DFT results

Q: What does a collision-limit estimate on ωB97M(2)//PBE0-D3(BJ) give for the gas-phase reaction Ru(PhEt)(dmbd) → Ru(dmbd) + PhEt (PhEt: ethylbenzene, dmbd: 2,3-dimethylbutadiene) (remark: not checked against measurements; far from the other functionals)?
A: The upper bound on log10(k∞/s⁻¹) at 200 °C is -19.2, the upper bound on log10(k∞/s⁻¹) at 300 °C is -12.3 and the upper bound on log10(k∞/s⁻¹) at 400 °C is -7.4.

Q: What does DFT (r2SCAN) give for an O atom (bonded to 2 In, 1 Ga and 1 Zn; 2.63 Å from the defect) at an O vacancy holding one H (charge -1; as H on metal; the missing O was bonded to 1 In, 1 Ga and 1 Zn; nearest metals Zn at 1.8 Å, In at 2.4 Å, Ga at 2.8 Å, In at 2.9 Å and Zn at 3.0 Å) in low-density amorphous InGaZnO4 (5.53 g/cm³) (remark: such values missed their lab check; a learned potential made the glass; metals trap two of the electrons, and in HSE06 such forms are almost never as stable as charge +1; includes a lasting rearrangement of the glass)?
A: The NQCC C_Q for ¹⁷O is -2.08 MHz and the EFG tensor asymmetry is 0.59.

Q: What does r2SCAN+rVV10 give for H2 adsorbed on TiN(111), with a full layer of O in the places of the next N, and H on one O in three, carrying the product of O-H* + MoO2Cl2 → O-MoO2Cl* + HCl (0.93 nm² cell) (remark: not checked against measurements; includes a surface proton's move)?
A: The energy of molecular adsorption, with negative values meaning bound is -0.11 eV.

Task: estimate the r2SCAN on HSE06 geometries result for V_O-V_O in hexagonal La2O3 in #164 (charge -2, spin 1, on the O site with 6 La at a mean 2.73 Å and the O site with 4 La at a mean 2.39 Å, about Cs symmetry, nucleus: La with 6 O at 2.41 to 3.05 Å, with the most spin).
Answer: Voronoi spin population of the atom 0.520 electrons

Q: What does LC-ωPBE-D3(BJ)/SMD//B3LYP-D4 give for the aqueous cleavage of the Si-O bond of Si(OH)2F-OSiH3 (a cluster model of SiO2) by OH⁻ (2 further explicit waters, etchant at 1 mol/L, associative path) (remark: this method missed its lab check)?
A: The ΔG‡ at 25 °C (maximum rise in G from the reactants or any prior minimum) is 58.2 kJ/mol and the decadic logarithm of the Eyring–Polanyi rate per bond in s⁻¹ at 25 °C with etchant at 1 mol dm⁻³ is 2.6.

Task: estimate the ωB97M-V/SMD//B3LYP-D4 with no outer waters result for aqueous [Cu(C2H7NO)(OH)] (linear, singlet, ligand bound by 1 amine N, protonated at alcohol O; ligand, in any protonation state: ethanolamine).
Answer: Cu–ligand Wiberg bond order (amine N donor) 0.27 and copper–hydroxo Wiberg bond order (WBO) 0.30

Task: estimate the RPBE//r2SCAN+rVV10 result for the reaction O(surface) + 2 HCl(g) → 2 Cl(surface) + H2O(g) on initially unmodified, bare monoclinic ZrO2(-111) in which 5.3 O per square nanometre have each given way to 2 Cl (1.33 nm² cell) (remark: not checked against measurements; a rebuilt layer, which a real surface needn't reach).
Answer: coverage-averaged reaction energy, 0 → this coverage -0.48 eV and avg. reaction energy, initial coverage 3.0 nm⁻², final coverage as stated 0.00 eV

Task: estimate the harmonic transition-state theory on RPBE//rev-vdW-DF2 result for the reaction SiHCl2* → SiHCl* + Cl* on Mo/Si-terminated tetragonal MoSi2(110).
Answer: log10 of the forward rate constant in s⁻¹ at 200 °C 13.0, log10 of the forward rate constant in s⁻¹ at 300 °C 13.1, log10 of the forward rate constant in s⁻¹ at 400 °C 13.1 and log10 of the site-normalized backward rate constant in s⁻¹ at unit coverages, 300 °C 7.7

Task: estimate the ωB97M-V//ωB97X-D3(BJ) result for the gas-phase dissociation GeF⁺ → Ge + F⁺ (remark: not checked against measurements; an atom's spin-orbit lowering may be too small).
Answer: energy of dissociation at 0 K 15.28 eV

Task: estimate the TASK result for near-interface O vacancy in HfO2/Si(001) (3.2 Å into the amorphous HfO2 from interface 2, the lower (001) face of Si against HfO2, at a site bonded to 3 Hf) (remark: one site in one model; not converged with the cell's size; a lower structure may be missing; the same calculation in HSE06 missed its lab check).
Answer: Hubbard U of the defect level, U_eff, with q = +1 as the middle charge state 0.85 eV

Q: What does HISS give for As_O in monoclinic Ga2O3 (on the O site with 4 Ga neighbours at a mean 2.01 Å, net spin 0 μB at charge +3 and 1 μB at charge +2, in a metastable form at charge +2) (remark: it has rearranged away from the named sites; one charge is never the lowest (negative U); such values missed their lab check)?
A: The energy released on relaxing charge state +3 from the equilibrium geometry of charge state +2 to its own is 2.15 eV, the Huang–Rhys factor for lattice relaxation after the charge-state change +2 → +3, evaluated in charge state +3 is 61, the effective phonon energy at charge +3, +3/+2 configuration coordinate is 32 meV and the effective phonon energy at charge +2, +3/+2 configuration coordinate is 35 meV.

Q: What does HSE06 on r2SCAN geometries give for an O atom (bonded to 3 In; 3.67 Å from the defect) at interstitial H (charge -1; as H on metal; nearest metals Zn at 1.7 Å, Zn at 1.8 Å, Zn at 1.9 Å, In at 3.3 Å and In at 3.3 Å) in amorphous InGaZnO_x (In/Ga/Zn molar ratio 5/1/3) (remark: such values missed their lab check; a learned potential made the glass; usually not the lowest form at this charge)?
A: The NQCC C_Q for ¹⁷O is 6.45 MHz.

Q: What does CCSD(T)//PBE0-D3(BJ) give for the gas-phase reaction Si(SiMe3)(NMe2)3 → Si(NMe2)3 + SiMe3?
A: The bond dissociation enthalpy at 298 K is 329.7 kJ/mol.

Q: What does r2SCAN + T-matrix and Boltzmann transport give for F_O in rutile SnO2 (charge +1, no free-carrier scattering, 1e20 defects/cm³) (remark: this method missed its lab check on dopants that give free carriers)?
A: The mean inverse phonon lifetime at 1.5 THz from the defect mass difference alone is 0.00046 ns⁻¹, the mean inverse phonon lifetime at 2 THz from the defect mass difference alone is 0.0014 ns⁻¹, the mean inverse phonon lifetime at 3 THz from the defect mass difference alone is 0.0063 ns⁻¹, the mean inverse phonon lifetime at 4 THz from the defect mass difference alone is 0.035 ns⁻¹, the mean inverse phonon lifetime at 6 THz from the defect mass difference alone is 0.70 ns⁻¹ and the mean inverse phonon lifetime at 8 THz from the defect mass difference alone is 4.1 ns⁻¹.

Task: estimate the DFT (r2SCAN) result for Mn-doped antipolar orthorhombic Pbca ZrO2 with 9.38% Mn on the cation sites and 4.69% charge-compensating O vacancies on the O sites (stress-free, one quasi-random Zr29Mn3O61 cell) (remark: not checked against measurements).
Answer: shortest edge length of the pseudo-cubic unit cell 5.073 angstrom, middle pseudocubic lattice parameter 5.141 angstrom and maximum pseudocubic lattice parameter 5.208 angstrom

Q: What does LAK + Boltzmann transport with a constant mean free path give for ordered ZrSb0.5P0.5 in #194 (r2SCAN structure) (remark: the same calculation in r2SCAN missed its lab check)?
A: The ordinary R_H (B ∥ a, B → 0, 295 K) is -14.6 ×10⁻¹⁰ m³/C, the ordinary part of the weak-field Hall coefficient at 295 K for H//c (R_H < 0 if electron-like) is -6.50 ×10⁻¹⁰ m³/C and the ordinary Hall effect (OHE) coefficient averaged over orientations at 295 K (weak field, negative for electrons) is -11.9 ×10⁻¹⁰ m³/C.

Task: estimate the DFT (r2SCAN) result for a silicon dangling bond back-bonded to one oxygen and two germanium atoms near the interface of HfO2/SiO2 on Si0.75Ge0.25(001) biaxially strained to match silicon (0.4 Å into the Si0.75Ge0.25 from interface 4, the lower (001) face of Si0.75Ge0.25 against SiO2, total charge 0, reaction: among the atoms of Si-H + HCl, a step that breaks Si-H, O-H and Hf-Cl and forms Si-Cl and H-H) (remark: one path at one site in one model; a more direct path may be much lower; the products have a lower arrangement; not checked against measurements).
Answer: backward barrier 0.96 eV

Q: What does r2SCAN-D4/SMD//B3LYP-D4 with no outer waters and a literature proton hydration energy give for the aqueous half-reaction [SnF2(H2O)4]²⁺ + 2 e⁻ ⇌ [SnF2(H2O)] + 3 H2O (remark: the same calculation in ωB97M-V/SMD missed its lab check; the method's mean absolute error on like measurements is 0.26 V)?
A: The standard-state reduction potential referenced to SHE is 0.71 V.

Q: What does DFT (r2SCAN) give for S_O-V_Si in alpha-quartz SiO2 in #154 (charge -2, atom: O with 1 Si at 1.62 Å and 1 S at 1.71 Å, 1.4 Å from the defect)?
A: The ground-state Bader charge of O is -1.35 e and the defect-induced change in the Bader charge on oxygen is 0.27 e.

Task: estimate the r2SCAN+rVV10 result for La/Al co-doped SrTiO3 perovskite (1 La replacing Sr and 1 Al replacing Ti per 4 f.u.) (lowest arrangement found, (001) film clamped to the lattice of SrMoO3, space group P1, pseudocubic axes a ≤ b) (remark: not checked against measurements; for one orientation of the dopants).
Answer: a 3.961 angstrom, cell parameter along the b axis 3.961 angstrom, lattice constant c 3.804 angstrom, cell volume per formula unit 59.68 Å^3 and average inter-octahedral bond angle at the shared anions 169.5 degrees

Task: estimate the DFT (LDA) result for Pbcn-phase HfO2 with Fe substituting 6.25% of the cations, compensated by O vacancies at 1.56% of O sites (stress-free, one quasi-random Hf30Fe2O63 cell) (remark: not checked against measurements).
Answer: shortest edge length of the pseudo-cubic unit cell 4.888 angstrom, middle pseudocubic lattice parameter 5.127 angstrom and maximum pseudocubic lattice parameter 5.597 angstrom

Task: estimate the r2SCAN with HSE06 band edges + a hydrogenic model with r2SCAN's band mass result for Sn_In in c-In2O3 (on the 8a site with 6 O neighbours at a mean 2.18 Å, in the growth that favours it most, with chemical potentials relative to the elements of 0 eV for Sn and -0.42 eV for In) (remark: not checked against measurements).
Answer: formation energy (charge 0, Fermi level at VBM) -0.52 eV

Q: What does r2SCAN+rVV10 give for La-substituted wurtzite GaN (33.3% cation-site substitution) ((0001) film at -1% biaxial strain, one quasi-random Ga32La16N48 cell, single domain) (remark: not checked against measurements)?
A: The piezoelectric tensor element e33 is 0.67 C/m², the piezoelectric tensor element e31 is -1.03 C/m², the piezoelectric tensor element e15 is -0.78 C/m² and the effective thin-film piezoelectric coefficient e31,f is -1.33 C/m².

Task: estimate the DFT (PBEsol) result for Sn on Al's site in wurtzite AlN in P63mc (charge +1).
Answer: on-site spring constant k_min of tin in the most compliant direction 23.9 eV/Å², intermediate principal on-site spring constant k_mid of tin 27.0 eV/Å² and on-site spring constant k_max of tin in the direction of greatest stiffness 27.0 eV/Å²